Computed values

- Y-doped m-ZrO2 (P21/c), 12.5 cat% Y, with 3.12% compensating O vacancies, no applied stress, one SQS realization with cell contents Zr28Y4O62: HSE06 on r²SCAN+rVV10 geometries (remark: not checked against measurements) calculated E_g (counting any defect levels) 5.06 eV
- an α-In2Se3-type monolayer of In2S3, at +1% biaxial strain, relaxed from a polar start, fourfold metal below and sixfold above: PBEsol with spin-orbit coupling (remark: not checked against measurements) calculated E_g 1.14 eV
- monoclinic (P21/c) HfO2 with Ti on 12.5% of the cation sites, clamped to the polar phase's (001) plane at -2% biaxial strain, in its own lowest orientation, one quasi-random Hf28Ti4O64 cell: DFT-PBEsol (remark: not checked against measurements) calculated E_g (counting any defect levels) 3.03 eV
- LiNbO3 (space group R3c), 180° domain boundary on (10-10), X-wall configuration, biaxial strain η = -3% in the plane perpendicular to the spontaneous polarization: HSE06 on r²SCAN+rVV10 geometries (remark: not checked against measurements) calculated E_g (of a single domain, on the supercell's k-mesh) 5.04 eV, calculated E_g (with the walls, on the supercell's k-mesh) 4.27 eV, VBM energy measured from the VBM of a single domain 0.18 eV, CBM shift with respect to the single domain -0.59 eV
- zinc blende GaN co-doped with 25% Ca and 25% Hf on the cation sites, no applied stress, one SQS realization with cell contents Ga24Ca12Hf12N48: DFT-r2SCAN (remark: the same calculation in HSE06 missed its lab check) calculated E_g (counting any defect levels) 1.49 eV
- Pca2₁ ZrO2 with 3.12% Mg on cation sites, compensated by vacancies on 1.56% of O sites, epitaxial constraint: polar phase (001), biaxial strain -2%, orientation of lowest energy for this phase, 1 SQS, Zr31MgO63: HSE06 on r²SCAN+rVV10 geometries (remark: not checked against measurements) calculated E_g (counting any defect levels) 5.18 eV
- m-phase Hf0.5Zr0.5O2 (P21/c), Nb dopant at 12.5% of cation sites, compensating cation vacancies at 3.12% of cation sites, no applied stress, one SQS realization with cell contents Zr14Hf13Nb4O64: DFT-r2SCAN (remark: not checked against measurements) calculated E_g (counting any defect levels) 3.53 eV
- wurtzite AlN with Lu on 8.33% of the cation sites, (0001) film at -1% biaxial strain, one quasi-random Al44Lu4N48 cell: r²SCAN+rVV10 (remark: the same calculation in HSE06 missed its lab check) calculated E_g (counting any defect levels) 4.50 eV
- Ce:HfO2 in the antipolar Pbca phase, 6.25 cation% Ce, epitaxial constraint: polar phase (111), biaxial strain 0%, orientation of lowest energy for this phase, 1 SQS, Hf30Ce2O64: HSE06 on r²SCAN+rVV10 geometries (remark: not checked against measurements) calculated E_g (counting any defect levels) 4.14 eV
- polar orthorhombic (Pca21) HfO2 with Sc on 6.25% of the cation sites and compensating vacancies on 1.56% of the O sites, (001) film at -2% biaxial strain, one quasi-random Hf30Sc2O63 cell: DFT (LDA) (remark: not checked against measurements) calculated E_g (counting any defect levels) 3.41 eV
- AlN:Sc (50 cat%), layered hexagonal structure with the layers fixed flat, epitaxially strained to the (0001) plane of the wurtzite phase at -1% biaxial strain, single Al24Sc24N48 SQS: r²SCAN+rVV10 (remark: the same calculation in HSE06 missed its lab check) calculated E_g (counting any defect levels) 1.27 eV
- polar orthorhombic (Pca21) ZrO2 with La on 12.5% of the cation sites, Ge on 6.25% of the cation sites and compensating vacancies on 3.12% of the O sites, stress-free, one quasi-random Zr26La4Ge2O62 cell: HSE06 on r²SCAN+rVV10 geometries (remark: not checked against measurements; the polar phase is strongly distorted; a more distorted form of the stress-free polar phase is lower) calculated E_g (counting any defect levels) 4.98 eV
- polar orthorhombic ZrO2 (space group Pca2_1) with 12.5% of the cations replaced by La and 12.5% by Nb, no applied stress, one SQS realization with cell contents Zr24La4Nb4O64: HSE06 on r²SCAN+rVV10 geometries (remark: not checked against measurements; the polar phase is strongly distorted) calculated E_g (counting any defect levels) 4.74 eV
- wurtzite AlN with Si on 6.25% of the cation sites and compensating vacancies on 2.08% of the cation sites, (0001) film at -2% biaxial strain, one quasi-random Al44Si3N48 cell: HSE06 on r²SCAN+rVV10 geometries (remark: this method missed its lab check) calculated E_g (counting any defect levels) 4.13 eV
- t-Hf0.25Zr0.75O2:Gd (P42/nmc) with 12.5% Gd on the cation sublattice and 3.12% charge-compensating V_O on the O sublattice, no applied stress, one SQS realization with cell contents Zr21Hf7Gd4O62: DFT-PBEsol (remark: not checked against measurements; the tetragonal cell is distorted, and is tetragonal only on average; 4f levels left out) calculated E_g (counting any defect levels) 3.92 eV
- wurtzite AlN with Zn on 12.5% of the cation sites and Zr on 12.5% of the cation sites, stress-free, one quasi-random Al36Zn6Zr6N48 cell: HSE06 on r²SCAN+rVV10 geometries (remark: this method missed its lab check) calculated E_g (counting any defect levels) 2.86 eV